First-principles data

| Compound | Space group | Case | Method | Enthalpy difference with respect to the CuPt-type structure [meV/atom] |
|---|---|---|---|---|
| orthorhombic ordered W₀.₅Mo₀.₅ | Cmmm | under 6 GPa | MACE-MPA-0 (machine-learned potential) | -403.7 |